First-principles data

[r2SCAN meta-GGA] ordered Hf0.5Zr0.5O2 in #7, carbon replacing oxygen neighboring nitrogen replacing oxygen (C_O–N_O), polar o-phase, Hf/Zr on alternating (001) planes, q = +3, first O site: 2 × Hf at 2.04–2.13 Å, 1 × Zr at 2.17 Å, second O site: 2 × Hf at 2.13–2.25 Å, 2 × Zr at 2.13–2.26 Å (remark: such values missed their lab check, which had only other elements): initial-state chemical shift of the zirconium 3d binding energy for one atom 2.6 Å from the centre of the defect, referenced to the perfect lattice = 0.36 eV, initial-state chemical shift of the zirconium 3d binding energy for one atom 3.0 Å from the centre of the defect, referenced to the perfect lattice = 0.53 eV, initial-state chemical shift of the zirconium 3d binding energy for one atom 3.6 Å from the centre of the defect, referenced to the perfect lattice = 0.52 eV
[HSE06 hybrid DFT] S-decorated Si dangling bond with one back bond each to Ge, O and Si near the interface of the HfO2/SiO2 stack with Si0.75Ge0.25(001) coherently strained to Si, distance into Si0.75Ge0.25 from interface 1: 0.6 Å (upper (001) face of Si0.75Ge0.25, SiO2 overlayer) (remark: one site in one model; a metastable level; a lower structure may be missing; this method missed its lab check): energy of the 0/-1 transition level relative to the valence-band edge of Si0.75Ge0.25 = 0.25 eV